Simulation summary

Crystal  Symmetry  Case  Method  Remark  ω_max(Γ) [cm^-1]
MgZnSeTe  R3m, #160  -  r²SCAN  without LO-TO splitting  270
BeS  P42/mnm  -  r²SCAN  without LO-TO splitting  616
SrGeO3  Pm-3m  at 10 GPa  r²SCAN  without LO-TO splitting  690
Mg₂CdZn₃Te₆  P3m1, #156  -  MACE-MPA-0 (machine-learned potential)  without LO-TO splitting  179
Cu₂AlBS₄  I-4, #82  +1.6% biaxial strain in the (001) plane  HISS  without LO-TO splitting  659
TiMo₂Nb₃C₃  R3, #146  -  MACE-MPA-0 (machine-learned potential)  without LO-TO splitting  581
Co₅Al₃  Im-3m, #229  -  r²SCAN  without LO-TO splitting  396
Tl₂BaSn₂Te₄  C2/m, #12  +3% uniaxial strain along [010]  r²SCAN  without LO-TO splitting  149